Formula, Space group, Case, Theory, Remark, Result, experiment
ordered Ga₀.₅Al₀.₅BP₂, Pmm2, -, PBE+rVV10L, -, hole effective mass (harmonic mean over directions) 0.733 mₑ, -
CsCl-type TlBr, Pm-3m, on the lattice of TlI, DFT (PBE), -, hole effective mass (harmonic mean over directions) 0.489 mₑ, "unstrained TlBr (cubic, Pm-3m): hole mass 0.7 m_e (polaron)"
stephanite (Ag₅SbS₄), -, +2% isotropic strain within the (010) plane, DFT (PBEsol), doubtful, hole effective mass (harmonic mean over directions) 2.089 mₑ, -
InBAl₂As₄, Pm, -, rev-vdW-DF2, -, hole effective mass (harmonic mean over directions) 0.169 mₑ, -
Sr₃BAsO₃, P6₃/mmc, at the lattice parameters of Ba₃BAsO₃, r2SCAN+D3(BJ)-ATM, -, hole effective mass (harmonic mean over directions) 0.904 mₑ, -
CaBi₂SnO₆, R-3, -0.75% isotropic strain within the (0001) plane, AM05, doubtful, hole effective mass (harmonic mean over directions) 4.956 mₑ, -
α-titanium nitride bromide, Pmmn, -, PBE+D3(BJ), doubtful, hole effective mass (harmonic mean over directions) 0.295 mₑ, -
BaAl₂ZrO₆, R32, -, DFT (PBEsol), -, hole effective mass (harmonic mean over directions) 1.031 mₑ, -
HfNiSn (hafnium nickel tin), F-43m, at the lattice parameters of HfPdSn, DFT (LDA), -, hole effective mass (harmonic mean over directions) 0.520 mₑ; largest local spin magnetic moment μ_spin 0.000 μ_B, -
Cu₃TeS₃Cl, R3m, -, DFT (r2SCAN), doubtful, hole effective mass (harmonic mean over directions) 0.940 mₑ, -
ordered Ga₀.₅Al₀.₅P, Pmc2₁, uniaxial [001] strain of -1.2%, DFT (PBEsol), -, hole effective mass (harmonic mean over directions) 0.375 mₑ; energy difference ΔE with respect to the unstrained lattice 1.511 meV per atom; tension-positive uniaxial stress -1.986 GPa, -
ordered In₀.₆₂₅Ga₀.₁₂₅Al₀.₂₅N, Cm, -1.2% isotropic strain within the (001) plane, DFT (r2SCAN), -, hole effective mass (harmonic mean over directions) 0.386 mₑ; energy difference ΔE with respect to the unstrained lattice 3.565 meV per atom; average of the two in-plane principal stresses (tension taken as positive) -3.351 GPa, -
Ge₂Sc₂Te₅, Cm, -, DFT (LDA), -, hole effective mass (harmonic mean over directions) 0.241 mₑ, -
Hf2SnPtS8, P2/m, -2.4% uniaxial strain along [100], revPBE, -, hole effective mass (harmonic mean over directions) 0.676 mₑ, -
Ba₄GaTaO₈, C2/m, uniaxial [100] strain of +3.6%, RPBE, doubtful, hole effective mass (harmonic mean over directions) 4.267 mₑ, -
ordered ScIn₀.₅Al₀.₅O₃, P-6m2, -, DFT (r2SCAN), -, hole effective mass (harmonic mean over directions) 1.417 mₑ, -
ordered Hf₀.₅Zr₀.₅O₂, Pc, -1% isotropic strain within the (001) plane, DFT (PBEsol), -, hole effective mass (harmonic mean over directions) 2.029 mₑ; energy difference ΔE with respect to the unstrained lattice 3.559 meV per atom; average of the two in-plane principal stresses (tension taken as positive) -4.864 GPa, -
Be₃CaO₄, Amm2, -, DFT (PBE), doubtful, hole effective mass (harmonic mean over directions) 2.457 mₑ, -
ZnAl₂O₄ (zinc aluminate), Pnma, -, DFT (PBE), -, hole effective mass (harmonic mean over directions) 1.644 mₑ, -
Rb₂AgI₃, P-3m1, at the lattice parameters of K₂AgI₃, DFT (r2SCAN), doubtful, hole effective mass (harmonic mean over directions) 1.885 mₑ, -
Cs₂HfS₃, P2₁/m, -, DFT (PBEsol), doubtful, hole effective mass (harmonic mean over directions) 0.819 mₑ, -
NaP₂BiSe₆, P2₁, -1% isotropic strain within the (001) plane, DFT (PBE), -, hole effective mass (harmonic mean over directions) 1.379 mₑ; energy difference ΔE with respect to the unstrained lattice 0.653 meV per atom; average of the two in-plane principal stresses (tension taken as positive) -0.356 GPa, -
Ga₆AlSb₇, Imm2, at 1.5 gigapascals, DFT (LDA), -, hole effective mass (harmonic mean over directions) 0.071 mₑ, -
ordered SrHf₀.₅Ti₀.₅O₃, Fm-3m, +2.4% isotropic strain within the (001) plane, DFT (PBE), doubtful, hole effective mass (harmonic mean over directions) 1.315 mₑ; energy difference ΔE with respect to the unstrained lattice 15.37 meV per atom, -